Simulation summary

r2SCAN+rVV10 run on one Pd atom on substrate-free monolayer 1H-MoTe2 with an isolated O_Te point defect in the top Te sublayer, at the site where it settles coming from above finished: Bader effective charge of Pd, positive for electron loss = -0.05 e, Hirshfeld magnetic moment of Pd = 0.00 μB, total spin magnetic moment = 0 μB, shortest Pd–Te interatomic distance = 2.55 Å, shortest Pd–Mo interatomic distance = 2.74 Å
rev-vdW-DF2 run on *CF3CO → *CCF3 + *O over Ir(111) (remark: this method missed its lab check) finished: E_TS − E_IS, with the adsorbed reactant as initial state = 1.40 eV
LAK on r2SCAN geometries run on amorphous InGaZnO4 of low density (4.75 g/cm³), O atom (bonded to 2 In, 1 Ga and 1 Zn at 1.90 to 2.30 Å), defect-free, quenched sample 2 (remark: such values missed their lab check; a learned potential made the glass) finished: C_Q(¹⁷O) = -0.92 MHz
r2SCAN ΔSCF on r2SCAN+rVV10 geometries run on gaseous (benzene)(1,3-cyclohexadiene)ruthenium (Ru(C6H6)(chd)), C atom (bonded to 2 H and 2 C; one of 2 alike), gas phase, single molecule (remark: its lab check passed, but lacked some of these elements) finished: C 1s core ionization energy (vacuum-level reference, calibrated using one measured peak) = 289.73 eV, ΔE_B(C 1s) relative to C bound to 4 H in CH4(g) = -1.11 eV, initial-state contribution to the C 1s core-level shift relative to C bonded to 4 H in gas-phase CH4 = 0.09 eV, C 1s final-state shift (screening part only) vs. C bonded to 4 H in CH4(g) = -1.20 eV
r2SCAN on HSE06 geometries run on β-Si3N4, Ta_i, charge 0, spin 1/2, about S6 symmetry, nucleus: Ta with 6 N at 2.44 Å and 6 Si at 2.76 Å, part of the defect and with the most spin finished: ∫(ρ↑ − ρ↓) dV over the atom's Voronoi cell = 0.764 electrons
B3LYP-D4/C-PCM run on wet-etch step in which aqueous OH⁻ breaks the Si-H bond of SiGe (modeled as the cluster SiH(GeH3)F-H), 3 additional explicit H₂O, etchant at 1 mol L⁻¹, associative reaction path (remark: this method missed its lab check; rough, as its top isn't a saddle) finished: Gibbs free energy increase at 25 °C between the two points that define the ωB97M-V barrier = 56.4 kJ mol⁻¹
scalar-relativistic Hartree-Fock run on isolated neutral Cr–Bi diatomic system, b = 0 trajectory on the lowest electronic state found, as a function of relative translational energy (remark: not checked against measurements; lacks spin-orbit coupling, which matters here) finished: turning-point distance for a collision energy of 1 eV = 2.336 Å, turning-point distance for a collision energy of 3 eV = 2.107 Å, turning-point distance for a collision energy of 10 eV = 1.801 Å, turning-point distance for a collision energy of 30 eV = 1.499 Å, turning-point distance for a collision energy of 100 eV = 1.188 Å
r2SCAN molecular dynamics run on bare monoclinic HfO2(-111) slab, one impact of a neutral 15 eV Ar atom, 0° off-normal, 0 K slab, initial line of flight 0.80 Å from O (z = 1.2 Å) and 1.59 Å from Hf (z = 1.2 Å), depth z positive into the slab from the outermost host atom (remark: the total energy wasn't well conserved; one trajectory, not a mean) finished: kinetic energy of the target slab 53.2 fs into the simulation = 5.68 eV, kinetic energy of the target slab 75.5 fs into the simulation = 4.23 eV, kinetic energy of the target slab 114.5 fs into the simulation = 4.51 eV, kinetic energy of the target slab 132.5 fs into the simulation = 4.46 eV, kinetic energy of the target slab 150.5 fs into the simulation = 6.69 eV, kinetic energy of the target slab 186 fs into the simulation = 5.56 eV
optB88-vdW//r2SCAN+rVV10 run on bare Ru(0001), reaction Ru(dmpd)2 → C14H21Ru* + H* (by C-H scission; Ru(dmpd)2 = bis(2,4-dimethylpentadienyl)ruthenium) at a full inhibitor layer of (dimethylamino)trimethylsilane (bound by SiMe3(NMe2) → SiC5H14N* + ½ H2; 1.9 per nm²), 1.57 nm² cell (remark: not checked against measurements; the inhibitors move aside, over an unknown barrier) finished: final-state energy with products adsorbed, relative to reactants at infinite separation = 0.02 eV
ωB97X-D3(BJ) run on gaseous PtH(MeCp)(CH3)2 finished: dipole moment μ = 1.85 D
HSE06 on r2SCAN+rVV10 geometries run on antipolar orthorhombic Pbca ZrO2 with a strontium cation fraction of 3.12% and a compensating oxygen-vacancy concentration of 1.56% of O sites, Zr31SrO63 SQS supercell, one configuration, matched to the polar phase's (001) plane at +2% biaxial strain, own lowest-energy orientation (remark: not checked against measurements) finished: calculated band gap (counting any defect levels) = 5.31 eV
DD-RSH-CAM run on ordered In0.125Al0.875N (space group Cm), Ru_Al, ordered alloy, Wyckoff position 4b, coordinated by 4 N at an average distance of 1.90 Å (remark: less sure for a partly filled d or f shell) finished: (0/-) CTL above the VBM = 3.35 eV, (0/-) CTL below the CBM = 1.88 eV, (-/2-) CTL above the VBM = 4.76 eV, (-/2-) CTL below the CBM = 0.46 eV
r2SCAN-D4/SMD//B3LYP-D4 run on hydrolytic Si–N scission by liquid H2O in a Si(NH2)2F-NHSiH3 cluster representing silicon nitride, neat H₂O, associative path, 2 added explicit H₂O (remark: this method missed its lab check; the change with temperature is unreliable; ωB97M-V's Si-N barriers are far below those from measured etch rates) finished: base-10 logarithm of the per-bond Eyring rate (s⁻¹) in neat water at 80 °C = 4.8, base-10 logarithm of the per-bond Eyring rate (s⁻¹) in neat water at 160 °C = 4.4
ωB97X-D3(BJ) run on gaseous MnH(CO)⁻, quartet, anion of: carbonylhydridomanganese finished: zero-point energy correction = 0.305 eV, lowest harmonic vibrational frequency = 209 cm⁻¹, maximum harmonic wavenumber ν̃_max = 1897 cm⁻¹
HSE06//r2SCAN+rVV10 run on 4H-SiC(0001), with one H on each top Si atom, after adsorbing 2.0 O per nm², 0.98 nm² surface cell (remark: a rebuilt layer, which a real surface needn't reach; on the hexagonally stacked one of this polytype's two terraces; r2SCAN+rVV10 missed its lab check on level shifts) finished: valence band maximum of the slab's upper half relative to vacuum = -6.61 eV, lowest unoccupied state in the upper half of the slab, referenced to the vacuum level = -3.28 eV
harmonic transition-state theory on r2SCAN+rVV10//rev-vdW-DF2 run on Al(CH3)2F* dissociation to Al(CH3)2* + F* on the NiAl(110) surface exposing both Al and Ni (remark: the same calculation in rev-vdW-DF2 missed its lab check on barriers) finished: base-10 logarithm of the forward reaction rate constant in s⁻¹ at 200 °C = 7.3, base-10 logarithm of the forward reaction rate constant in s⁻¹ at 300 °C = 8.4, base-10 logarithm of the forward reaction rate constant in s⁻¹ at 400 °C = 9.2, log₁₀(k_−1/s⁻¹), reverse step, per site with θ = 1 for each reacting adsorbate, T = 300 °C = 12.5, log10 γ at 300 °C, γ = reaction probability per gas-surface collision = 0.0